{"formula": "CdSiN2", "sg": "R3m", "case": "+0.5% biaxial strain in the (0001) plane", "xc": "PET-MAD-S 1.6 (machine-learned potential)", "volume [Å^3/atom]": 12}